DFT (r2SCAN) predicts that intermetallic ZrBi (space group P213, No. 198) has a formation energy of -0.47 eV/atom.
DFT-PBEsol gives the aluminum bismuth selenide AlBiSe (space group Cmc21, No. 36) a formation energy of -0.37 eV/atom.
GAM gives VNb3C2N2 (space group P3m1, No. 156) a formation energy of -0.05 eV/atom.
MACE-MPA-0 (machine-learned potential) gives Ag6SbNbS8 (space group P-4m2, No. 115) a formation energy of -0.22 eV/atom.
DFT-PBEsol gives intermetallic Fe7Pb (space group I4/mmm, No. 139) a formation energy of 0.20 eV/atom.
DFT-PBEsol predicts that CdPb4S3Se2 (space group I4/mmm, No. 139) has a formation energy of -0.52 eV/atom.
r²SCAN+SOC gives intermetallic Ba2PdCu3Ga4 (space group P-4m2, No. 115) a formation energy of -0.36 eV/atom.
OFR2 gives Ag2CdSnSe2Te2 (space group Aem2, No. 39) (remark: doubtful: it includes the strain energy of another functional's geometry) a formation energy of -0.21 eV/atom.
SCAN gives In4NPAs2 (space group P-4m2, No. 115) a formation energy of -0.14 eV/atom.
RPA@r²SCAN predicts that ScInTe2 (space group P-3m1) has a formation energy of -0.96 eV/atom.
HSE06+D3(BJ) predicts that Hf2TaS5Te (space group Cm, No. 8) (remark: doubtful: it includes the strain energy of another functional's geometry) has a formation energy of -1.45 eV/atom.
PBEsol+D3(BJ) gives the cadmium magnesium selenide CdMgSe2 (space group P3m1, No. 156) (remark: doubtful: it includes the strain energy of another functional's geometry) a formation energy of -0.82 eV/atom.
RPA@r²SCAN predicts that the cesium potassium calcium arsenide CsKCa2As2 (space group P4mm, No. 99) has a formation energy of -0.98 eV/atom.
DFT (LDA) gives Ta2Zn2C (space group R-3m) (remark: doubtful: it includes the strain energy of another functional's geometry) a formation energy of -0.22 eV/atom.
DFT (r2SCAN) predicts that the palladium indium antimonide Pd6InSb (space group P4/mmm, No. 123) has a formation energy of -0.46 eV/atom.
SCAN predicts that the zirconium platinum cobalt silicide Zr2PtCo3Si4 (space group P-4m2, No. 115) (remark: doubtful: it includes the strain energy of another functional's geometry) has a formation energy of -0.89 eV/atom.
LAK gives Mg2STe (space group P1) (remark: doubtful: it includes the strain energy of another functional's geometry) a formation energy of -1.27 eV/atom.
DFT-PBEsol predicts that intermetallic Pt6InAl (space group P4/mmm, No. 123) has a formation energy of -0.54 eV/atom.
DFT (LDA) predicts that Cu4Sn2SeSTe4 (space group Cm, No. 8) (remark: doubtful: it includes the strain energy of another functional's geometry) has a formation energy of -0.15 eV/atom.
PET-OMat-S (machine-learned potential) gives intermetallic LiZr2Mo (space group P4/mmm, No. 123) a formation energy of 0.09 eV/atom.
N12 gives In4GaAsSb4 (space group Imm2) a formation energy of -0.07 eV/atom.
TM predicts that intermetallic YNiCu (space group Pmma, No. 51) has a formation energy of -0.22 eV/atom.
DFT (r2SCAN) gives Ti6C2O (space group P42/mnm, No. 136) a formation energy of -1.21 eV/atom.
SevenNet-l3i5 (machine-learned potential) gives SnGaBr5 (space group Immm) a formation energy of -0.74 eV/atom.